formula & system & functional & remark & result \\
\hline
reaction Ir(cyclo[CCH2CH2CHCHCH2CH2CH])(EtCp)* → Ir(EtCp)* + cyclo[CCH2CH2CHCHCH2CH2CH]* on Ir(211) & - & harmonic transition-state theory on optB88-vdW//rev-vdW-DF2 & the same calculation in rev-vdW-DF2 missed its lab check on barriers; the barrier may be far too high, as the path may not begin at the reactant's lowest pose; only an estimate, as no saddle converged & log10 of the rate constant of the forward reaction in s⁻¹ at 200 °C -5.6; log10 of the rate constant of the forward reaction in s⁻¹ at 300 °C -1.9; log10 of the rate constant of the forward reaction in s⁻¹ at 400 °C 0.7; log10 of the backward rate constant in site⁻¹ s⁻¹ at 300 °C and unit coverages -6.5 \\
dissociation of adsorbed SiH$_{2}$Br$_{2}$ into SiHBr$_{2}$* and H* on Si-terminated Mo$_{3}$Si(110) & - & harmonic transition-state theory on rev-vdW-DF2 & this method missed its lab check on barriers; it probably has a faster way to split & log10 of the rate constant of the forward reaction in s⁻¹ at 200 °C 12.2; log10 of the rate constant of the forward reaction in s⁻¹ at 300 °C 12.4; log10 of the rate constant of the forward reaction in s⁻¹ at 400 °C 12.6; log10 of the backward rate constant in site⁻¹ s⁻¹ at 300 °C and unit coverages 13.0; reactive sticking coefficient at 300 °C (log10) 0.0 \\
RuCl₂(CO)₃* + AlH₂* → RuCl(CO)₃* + AlH₂Cl* step on the (100) surface of RuAl with Al termination & - & harmonic transition-state theory on RPBE//rev-vdW-DF2 & only an estimate, as no saddle converged & common logarithm of the rate constant of the forward reaction in s⁻¹ per site, at 200 °C and unit coverages 4.5; common logarithm of the rate constant of the forward reaction in s⁻¹ per site, at 300 °C and unit coverages 6.0; common logarithm of the rate constant of the forward reaction in s⁻¹ per site, at 400 °C and unit coverages 7.1; log10 of the backward rate constant in site⁻¹ s⁻¹ at 300 °C and unit coverages 0.8 \\
the reaction Rh(C2H4)2(Cp)* + H* → Rh(C2H4)2* + CpH* on Si-terminated MnP-type RhSi(011) (axes b < a < c) & - & harmonic transition-state theory on RPBE//rev-vdW-DF2 & DFT didn't follow the whole path & common logarithm of the rate constant of the forward reaction in s⁻¹ per site, at 200 °C and unit coverages 1.7; common logarithm of the rate constant of the forward reaction in s⁻¹ per site, at 300 °C and unit coverages 3.8; common logarithm of the rate constant of the forward reaction in s⁻¹ per site, at 400 °C and unit coverages 5.4; log10 of the backward rate constant in site⁻¹ s⁻¹ at 300 °C and unit coverages -8.2 \\
splitting of SiCl$_{2}$N(CH$_{3}$)$_{2}$* into N(CH$_{3}$)$_{2}$* and SiCl$_{2}$* on the silicon-terminated (021) face of ZrSi$_{2}$ (c the shortest axis, b the longest) & - & harmonic transition-state theory on RPBE//rev-vdW-DF2 & - & log10 of the rate constant of the forward reaction in s⁻¹ at 200 °C 5.1; log10 of the rate constant of the forward reaction in s⁻¹ at 300 °C 6.4; log10 of the rate constant of the forward reaction in s⁻¹ at 400 °C 7.3; log10 of the backward rate constant in site⁻¹ s⁻¹ at 300 °C and unit coverages 3.2 \\
C$_{2}$H$_{5}$* → CH$_{3}$* + CH$_{2}$* on Mo(321) & - & harmonic transition-state theory on rev-vdW-DF2 & this method missed its lab check on barriers & log10 of the rate constant of the forward reaction in s⁻¹ at 200 °C -0.2; log10 of the rate constant of the forward reaction in s⁻¹ at 300 °C 2.2; log10 of the rate constant of the forward reaction in s⁻¹ at 400 °C 3.9; log10 of the backward rate constant in site⁻¹ s⁻¹ at 300 °C and unit coverages -1.6 \\
CH$_{3}$CHCH(ads) → CH$_{3}$CCH(ads) + H(ads) on NiSi(111) with mixed Ni/Si termination & - & harmonic transition-state theory on RPBE//rev-vdW-DF2 & - & log10 of the rate constant of the forward reaction in s⁻¹ at 200 °C -1.3; log10 of the rate constant of the forward reaction in s⁻¹ at 300 °C 1.2; log10 of the rate constant of the forward reaction in s⁻¹ at 400 °C 3.0; log10 of the backward rate constant in site⁻¹ s⁻¹ at 300 °C and unit coverages 0.5 \\
reaction Al(C2H5)2(MeCp)* → Al(C2H5)2* + (MeCp)* on Al/Sc-terminated Al3Sc(111) & - & harmonic transition-state theory on r²SCAN+rVV10//rev-vdW-DF2 & the same calculation in rev-vdW-DF2 missed its lab check on barriers & log10 of the rate constant of the forward reaction in s⁻¹ at 200 °C 10.9; log10 of the rate constant of the forward reaction in s⁻¹ at 300 °C 11.3; log10 of the rate constant of the forward reaction in s⁻¹ at 400 °C 11.5; log10 of the backward rate constant in site⁻¹ s⁻¹ at 300 °C and unit coverages 2.7; reactive sticking coefficient at 300 °C (log10) 0.0 \\
cyclo[CH$_{2}$CH$_{2}$CHCHCH](ad) → HCp(ad) + H(ad) step on the mixed Al/Ni termination of NiAl(110) & - & harmonic transition-state theory on r²SCAN+rVV10//rev-vdW-DF2 & the same calculation in rev-vdW-DF2 missed its lab check on barriers & log10 of the rate constant of the forward reaction in s⁻¹ at 200 °C 7.7; log10 of the rate constant of the forward reaction in s⁻¹ at 300 °C 8.7; log10 of the rate constant of the forward reaction in s⁻¹ at 400 °C 9.5; log10 of the backward rate constant in site⁻¹ s⁻¹ at 300 °C and unit coverages 6.2 \\
conversion of adsorbed CH$_{2}$CCHC and adsorbed oxygen into adsorbed CHCCHC and adsorbed OH on Ru(0001) & - & harmonic transition-state theory on RPBE//rev-vdW-DF2 & - & common logarithm of the rate constant of the forward reaction in s⁻¹ per site, at 200 °C and unit coverages -2.4; common logarithm of the rate constant of the forward reaction in s⁻¹ per site, at 300 °C and unit coverages 0.4; common logarithm of the rate constant of the forward reaction in s⁻¹ per site, at 400 °C and unit coverages 2.3; log10 of the backward rate constant in site⁻¹ s⁻¹ at 300 °C and unit coverages 3.7 \\
the reaction CH3CH(CH3)NCHCHO* + O* → CH3CH(CH3)NCHCO* + OH* on Ni(111) & - & harmonic transition-state theory on RPBE//rev-vdW-DF2 & - & common logarithm of the rate constant of the forward reaction in s⁻¹ per site, at 200 °C and unit coverages 1.5; common logarithm of the rate constant of the forward reaction in s⁻¹ per site, at 300 °C and unit coverages 3.5; common logarithm of the rate constant of the forward reaction in s⁻¹ per site, at 400 °C and unit coverages 5.0; log10 of the backward rate constant in site⁻¹ s⁻¹ at 300 °C and unit coverages 2.1 \\
reaction Co(Cp)* + H* → Co* + CpH* on Co(0001) & - & harmonic transition-state theory on rev-vdW-DF2 & this method missed its lab check on barriers; only an estimate, as no saddle converged & common logarithm of the rate constant of the forward reaction in s⁻¹ per site, at 200 °C and unit coverages -0.3; common logarithm of the rate constant of the forward reaction in s⁻¹ per site, at 300 °C and unit coverages 1.8; common logarithm of the rate constant of the forward reaction in s⁻¹ per site, at 400 °C and unit coverages 3.4; log10 of the backward rate constant in site⁻¹ s⁻¹ at 300 °C and unit coverages 9.1 \\
the reaction SiHI* → SiI* + H* on Si-terminated IrSi(011) (axes b < a < c) & - & harmonic transition-state theory on r²SCAN+rVV10//rev-vdW-DF2 & the same calculation in rev-vdW-DF2 missed its lab check on barriers; the saddle has no imaginary mode on a rigid slab & log10 of the rate constant of the forward reaction in s⁻¹ at 200 °C 7.6; log10 of the rate constant of the forward reaction in s⁻¹ at 300 °C 8.5; log10 of the rate constant of the forward reaction in s⁻¹ at 400 °C 9.1 \\
elementary step RhCl(CO)$_{2}$* → Rh(CO)$_{2}$* + Cl* on O-covered Rh(111) with 9.9 preadsorbed O atoms per nm² & 1.01 nm² of surface per periodic cell & harmonic transition-state theory on RPBE//rev-vdW-DF2 & the layer rearranges into a higher form than its reference, and a lower one may exist; the search may have missed a lower arrangement of the layer & log10 of the rate constant of the forward reaction in s⁻¹ at 200 °C 5.3; log10 of the rate constant of the forward reaction in s⁻¹ at 300 °C 6.7; log10 of the rate constant of the forward reaction in s⁻¹ at 400 °C 7.6; log10 of the backward rate constant in site⁻¹ s⁻¹ at 300 °C and unit coverages 10.0; decadic logarithm of the reactive sticking coefficient at 300 °C in the absence of blocking by the layer -8.5 \\
reaction Ti(Cp)* → Ti* + (Cp)* on Al-terminated γ-TiAl(110) & - & harmonic transition-state theory on optB88-vdW//rev-vdW-DF2 & the same calculation in rev-vdW-DF2 missed its lab check on barriers & log10 of the rate constant of the forward reaction in s⁻¹ at 200 °C -12.3; log10 of the rate constant of the forward reaction in s⁻¹ at 300 °C -7.9; log10 of the rate constant of the forward reaction in s⁻¹ at 400 °C -4.8; log10 of the backward rate constant in site⁻¹ s⁻¹ at 300 °C and unit coverages 9.8 \\
CH$_{3}$CH(CH$_{3}$)OH(ads) → CH$_{3}$CH(CH$_{3}$)O(ads) + H(ads) on TiN(100) with mixed N/Ti termination & - & harmonic transition-state theory on r²SCAN+rVV10//rev-vdW-DF2 & the same calculation in rev-vdW-DF2 missed its lab check on barriers & log10 of the rate constant of the forward reaction in s⁻¹ at 200 °C 10.4; log10 of the rate constant of the forward reaction in s⁻¹ at 300 °C 10.8; log10 of the rate constant of the forward reaction in s⁻¹ at 400 °C 11.0; log10 of the backward rate constant in site⁻¹ s⁻¹ at 300 °C and unit coverages 5.3; reactive sticking coefficient at 300 °C (log10) 0.0 \\
Al(CH$_{3}$)$_{2}$ + RhCl(CO)$_{2}$ → Al(CH$_{3}$)$_{2}$Cl + Rh(CO)$_{2}$ reaction with all species adsorbed on Al/Rh-terminated RhAl(110) & - & harmonic transition-state theory on optB88-vdW//rev-vdW-DF2 & the same calculation in rev-vdW-DF2 missed its lab check on barriers & common logarithm of the rate constant of the forward reaction in s⁻¹ per site, at 200 °C and unit coverages 13.0; common logarithm of the rate constant of the forward reaction in s⁻¹ per site, at 300 °C and unit coverages 13.1; common logarithm of the rate constant of the forward reaction in s⁻¹ per site, at 400 °C and unit coverages 13.1; log10 of the backward rate constant in site⁻¹ s⁻¹ at 300 °C and unit coverages 5.7 \\
reaction Al(acac)(CH3)2* → Al(acac)(CH3)* + CH3* on Al-terminated θ-CuAl2(001) & acac: acetylacetonate & harmonic transition-state theory on r²SCAN+rVV10//rev-vdW-DF2 & the same calculation in rev-vdW-DF2 missed its lab check on barriers & log10 of the rate constant of the forward reaction in s⁻¹ at 200 °C 9.6; log10 of the rate constant of the forward reaction in s⁻¹ at 300 °C 10.1; log10 of the rate constant of the forward reaction in s⁻¹ at 400 °C 10.4; log10 of the backward rate constant in site⁻¹ s⁻¹ at 300 °C and unit coverages 7.6; reactive sticking coefficient at 300 °C (log10) 0.0 \\
breakup of surface-bound SiH$_{2}$ into surface-bound SiH and H fragments on (021)-oriented, Si-terminated C49 TiSi$_{2}$ (crystal axes chosen so that a < c < b) & - & harmonic transition-state theory on RPBE//rev-vdW-DF2 & - & log10 of the rate constant of the forward reaction in s⁻¹ at 200 °C 12.0; log10 of the rate constant of the forward reaction in s⁻¹ at 300 °C 12.3; log10 of the rate constant of the forward reaction in s⁻¹ at 400 °C 12.5; log10 of the backward rate constant in site⁻¹ s⁻¹ at 300 °C and unit coverages 7.3 \\
the reaction cyclo[CH2CHCHCHCHCH]* → C6H6* + H* on Cu(111) & - & harmonic transition-state theory on rev-vdW-DF2 & this method missed its lab check on barriers & log10 of the rate constant of the forward reaction in s⁻¹ at 200 °C 9.1; log10 of the rate constant of the forward reaction in s⁻¹ at 300 °C 10.0; log10 of the rate constant of the forward reaction in s⁻¹ at 400 °C 10.7; log10 of the backward rate constant in site⁻¹ s⁻¹ at 300 °C and unit coverages 3.6 \\
dissociation of AlH(N(CH$_{3}$)$_{3}$)* into Al(N(CH$_{3}$)$_{3}$)* and H* on Al/Ir-terminated IrAl(110) & - & harmonic transition-state theory on optB88-vdW//rev-vdW-DF2 & the same calculation in rev-vdW-DF2 missed its lab check on barriers; a bond is so stretched that an adsorbate may be little more than its pieces & log10 of the rate constant of the forward reaction in s⁻¹ at 200 °C 12.5; log10 of the rate constant of the forward reaction in s⁻¹ at 300 °C 12.7; log10 of the rate constant of the forward reaction in s⁻¹ at 400 °C 12.8 \\
CH$_{2}$CHCH$_{2}$* → CH$_{2}$CH* + CH$_{2}$* on Si-terminated NiSi$_{2}$(111) & - & harmonic transition-state theory on rev-vdW-DF2 & this method missed its lab check on barriers & log10 of the rate constant of the forward reaction in s⁻¹ at 200 °C -5.0; log10 of the rate constant of the forward reaction in s⁻¹ at 300 °C -1.6; log10 of the rate constant of the forward reaction in s⁻¹ at 400 °C 0.7; log10 of the backward rate constant in site⁻¹ s⁻¹ at 300 °C and unit coverages 3.0 \\
MoOCl$_{2}$* → MoCl$_{2}$* + O* on the Si-terminated tetragonal MoSi$_{2}$(112) surface & - & harmonic transition-state theory on r²SCAN+rVV10//rev-vdW-DF2 & the same calculation in rev-vdW-DF2 missed its lab check on barriers & log10 of the rate constant of the forward reaction in s⁻¹ at 200 °C 9.1; log10 of the rate constant of the forward reaction in s⁻¹ at 300 °C 9.7; log10 of the rate constant of the forward reaction in s⁻¹ at 400 °C 10.1; log10 of the backward rate constant in site⁻¹ s⁻¹ at 300 °C and unit coverages 4.6 \\
the reaction B2* → 2 B* on Al-terminated Al3Ti(110) & - & harmonic transition-state theory on rev-vdW-DF2 & this method missed its lab check on barriers; the saddle has no imaginary mode on a rigid slab; a lower path, on which other bonds change too, may exist & log10 of the rate constant of the forward reaction in s⁻¹ at 200 °C -10.3; log10 of the rate constant of the forward reaction in s⁻¹ at 300 °C -6.1; log10 of the rate constant of the forward reaction in s⁻¹ at 400 °C -3.2 \\